DFT results

Within r2SCAN+DMFT on the frontier bands at 600 K, paramagnetic, orthorhombic perovskite CaCrO3 (bands: r2scan, kelvin: 600) is found to have a persistent local magnetic moment along one axis in the paramagnetic state (frontier-band DMFT) of 1.9 μ_B.